DFT results

| crystal | symmetry | case | functional | average outward displacement of the defect's nearest neighbors [Å] | largest displacement of a host atom [Å] |
|---|---|---|---|---|---|
| TiSn2PtSe8 | P1 | neutral Sn-on-Se antisite (site 3 of 8), 24-atom cell | rVV10 | 0.151 | 0.372 |
| In$_6$GaAlN$_8$ | Cm, #8 | neutral In vacancy (V$_\text{In}$) (site 6 of 6), calculated in a cell of 32 atoms | DFT-r2SCAN | 0.165 | 0.238 |
| Pd$_2$SnSe$_3$ | P$\bar{3}$, #147 | neutral Pd vacancy (V$_\text{Pd}$) (next to 4 Se and 2 Sn), calculated in a cell of 36 atoms | DFT-r2SCAN | -0.351 | 1.080 |
| Cs$_2$BrClF$_2$ | I4mm, #107 | neutral Cl antisite on the Br site (Cl$_\text{Br}$), calculated in a cell of 30 atoms | DFT-r2SCAN | 0.105 | 0.256 |
| Sr$_2$InRh$_3$Sn$_4$ | P$\bar{4}$m2, #115 | neutral In antisite on the Sn site (In$_\text{Sn}$) (site 2 of 3), calculated in a cell of 30 atoms | DFT-r2SCAN | 0.031 | 0.032 |
| Hf$_3$TaS$_7$Se | P3m1, #156 | neutral Hf vacancy (V$_\text{Hf}$) (site 3 of 3), calculated in a cell of 36 atoms | r2SCAN+D3(BJ) | 0.377 | 0.834 |
| TaWMo$_2$S$_8$ | Pm, #6 | neutral Mo vacancy (V$_\text{Mo}$) (site 1 of 2), calculated in a cell of 24 atoms | r2SCAN+rVV10 | 0.032 | 0.425 |
| MgSc$_2$InN | P4/mmm, #123 | neutral Sc antisite on the Mg site (Sc$_\text{Mg}$), calculated in a cell of 30 atoms | DFT-r2SCAN | -0.008 | 0.052 |
| Sn2SSe3 | Pmn21 | neutral Sn vacancy (next to 2 S and 4 Se), 24-atom cell | r2SCAN+D3(BJ) | -0.353 | 2.162 |
| ordered BaIn$_{0.5}$Ga$_{3.5}$ | P$\bar{4}$m2, #115 | neutral Ga vacancy (V$_\text{Ga}$) (site 2 of 5), calculated in a cell of 30 atoms | DFT-r2SCAN | 0.098 | 0.148 |
| Hf3RhCoCuAl3 | P-6 | neutral Rh-on-Al antisite, 27-atom cell | DFT-r2SCAN | 0.142 | 0.203 |
| Cu$_3$SiTe$_4$ | I$\bar{4}$2m, #121 | neutral Si vacancy (V$_\text{Si}$), calculated in a cell of 32 atoms | DFT-r2SCAN | -0.080 | 0.097 |